Simulation summary

| formula | symmetry | case | method | remark | energy of formation [eV/atom] |
|---|---|---|---|---|---|
| tetragonal AgPb4O4Cl | No. 85 | ultrathin sheet, layer number N = 1 | DFT (LDA) | doubtful: it includes the strain energy of another functional's geometry | -0.97 |
| monoclinic In3P2Sb | No. 6 | - | DFT-PBE | doubtful: it includes the strain energy of another functional's geometry | -0.14 |
| orthorhombic Cu2AlInF8 | No. 71 | - | SevenNet-l3i5 (machine-learned potential) | - | -2.31 |
| monoclinic Cs5AgSe2S | No. 8 | - | DFT (r2SCAN) | doubtful: it includes the strain energy of another functional's geometry | -1.02 |